K substituting for Ca in titanite-type CaGe2O5 in C2/c (1 in 4) was studied in vdW-DF2 (remark: doubtful: it includes the strain energy of another functional's geometry), where its substitution energy equals 5.19 eV.
An arsenic substitutional on tungsten (As_W) in delta-tungsten mononitride in P-6m2 (1 of 18 replaced) was studied in r2SCAN+rVV10, where its substitution energy equals 2.22 eV.
Within PET-OMat-S (machine-learned potential), a K atom occupying a Rb lattice site in RbPO3 in #14 (1 in 8) is found to have a substitution energy of 0.01 eV.
A gallium substitutional on tin (Ga_Sn) (9-fold site) in monoclinic Ca3Ni2Sn4 in C2/m (1 of 16 replaced) was studied in PET-OMAD-S (machine-learned potential), where its substitution energy equals 0.22 eV.
Within HSE06, a zirconium substitutional on tellurium (Zr_Te) (6-fold site) in rhombohedral O9Te4 in R-3 (1 of 8 replaced) (remark: doubtful: it includes the strain energy of another functional's geometry) is found to have a substitution energy of -3.94 eV.
Within r²SCAN, a titanium substitutional on hafnium (Ti_Hf) in cubic ordered Hf0.5Zr0.5V2 in F-43m (1 of 4 replaced) is found to have a substitution energy of 0.15 eV.
Within r²SCAN, a gold substitutional on zinc (Au_Zn) (5-fold site) in orthorhombic ordered BaMg0.5Zn1.5Ga2 in C222 (1 of 9 replaced) is found to have a substitution energy of -0.65 eV.
Within HSE06, an arsenic substitutional on tellurium (As_Te) (4-fold site) in triclinic scandium sesquitelluride (Sc2Te3) in P-1 (1 of 18 replaced) is found to have a substitution energy of 1.50 eV.